Computed values

At the ωB97X-D3(BJ) level, gaseous NiI(NH2) (name: amidoiodonickel) shows a distance between Ni and I of 2.422 Å, a distance between Ni and N of 1.778 Å and an I–Ni–N angle of 180 degrees.
At the ωB97X-D3(BJ) level, gaseous NiI(NH2)⁻ (doublet, anion of: amidoiodonickel) shows a distance between Ni and I of 2.475 Å, a distance between Ni and N of 1.831 Å and an I–Ni–N angle of 180 degrees.
According to ωB97X-D3(BJ), gaseous NiI⁺ (triplet, cation of: nickel monoiodide) (remark: a ground state's spin is unsure) has a distance between Ni and I of 2.366 Å.